Q: What does DFT (LDA) give for FeLiAsO4 (space group Pnma) (lattice parameters set to LiFePO4 values)?
A: The largest spin moment on one atom is 3.515 μB.

Q: What does DFT (LDA) give for WTaS4 (space group P-3m1) (under biaxial strain of +2.4% in the (0001) plane)?
A: The calculated band gap is 0.00 eV.

Q: What does DFT-PBE give for TaLiO3 (space group C2/c) (under biaxial strain of -1% in the (100) plane) (remark: doubtful)?
A: The hole mass (harmonic mean over directions) is 1.944 m_e.

Q: What does DFT-PBEsol give for ordered Sc0.6Al0.4N (space group R-3m)?
A: The hole mass (harmonic mean over directions) is 0.442 m_e.

Task: estimate the DFT-PBEsol result for Pb4MnS2Te3 (space group C2/m) (+1% biaxial strain in the (001) plane).
Answer: lattice constant a 13.62 Å, lattice constant b 6.203 Å, lattice constant c 9.506 Å, density 7.705 g/cm³, mean distance to the nearest neighbour 2.796 Å and shortest distance from Mn to its first shell of neighbours 2.557 Å

Q: What does DFT-PBEsol give for L12 AlNi3 ([001] axis strained by +2.4%, remaining dimensions unchanged)?
A: The mean distance to the nearest neighbour is 2.488 Å, the shortest distance from Al to its first shell of neighbours is 2.488 Å and the longest distance from Al to its first shell of neighbours is 2.518 Å.

Task: estimate the DFT-PBE result for HfLi8O6 (space group R-3) (+1% [0001] uniaxial strain).
Answer: lattice constant a 5.479 Å, lattice constant c 15.64 Å, density 4.043 g/cm³, mean distance to the nearest neighbour 1.943 Å, shortest distance from Li to its first shell of neighbours 1.896 Å and longest distance from Li to its first shell of neighbours 2.141 Å

Q: What does DFT-PBEsol give for SnZnAu2Te4 (space group I-42m)?
A: The volume is 30.9 Å³ per atom.